{"compound": "Sb2AsTe", "space_group": "C2/m", "system": "+3% shear strain between [010] and [100]", "method": "HSE", "electronic DOS in a window of about ±0.4 eV centered on the Fermi energy [states/eV per atom]": 0.499, "E(ε) − E(0) [meV atom⁻¹]": 2.050, "shear stress [GPa]": 0.647}
{"compound": "C₈H₆N₂O₂Te₄", "space_group": "P1̄", "system": "ε_biax = +2% in the (010) plane", "method": "HSE06+D3(BJ)", "mean atomic volume [Å³ per atom]": 14.3}
{"compound": "SnGePb4", "space_group": "P-3m1", "method": "MS1", "electronic DOS in a window of about ±0.4 eV centered on the Fermi energy [states/eV per atom]": 0.268}
{"compound": "HfZr3STe7", "space_group": "P3m1", "method": "HSE06+D3(BJ)", "electronic DOS in a window of about ±0.4 eV centered on the Fermi energy [states/eV per atom]": 0.163}
{"compound": "trigonal barium silicide", "system": "under uniaxial strain of -3% in the [11̄00] direction, other dimensions fixed", "method": "LAK", "electronic DOS in a window of about ±0.2 eV centered on the Fermi energy [states/eV per atom]": 0.256, "average band velocity magnitude at EF [10⁵ m/s]": 5.817}
{"compound": "ZrCu₂Pb intermetallic", "space_group": "P6₃/mmc", "method": "LDA", "reflectance at 589 nm [%]": 60.53, "589 nm refractive index": 4.681, "absorption index k at 589 nm": 3.894, "193 nm refractive index": 1.243, "absorption index k at 193 nm": 2.495}
{"compound": "Ru₃Pt₂Ag intermetallic", "space_group": "Cm", "method": "GGA-PBEsol", "a-axis lattice constant [Å]": 14.24, "b-axis lattice constant [Å]": 2.708, "lattice parameter c [Å]": 4.746, "density ρ [g/cm3]": 15.41, "average nearest-neighbour interatomic distance [Å]": 2.630, "conventional unit-cell parameter β [deg]": 109.4}
{"compound": "ZrNbSi₂Bi₂", "space_group": "P4mm", "system": "under uniaxial strain of +2.4% in the [001] direction, other dimensions fixed", "method": "mBEEF", "remark": "doubtful", "electronic DOS in a window of about ±0.2 eV centered on the Fermi energy [states/eV per atom]": 0.295}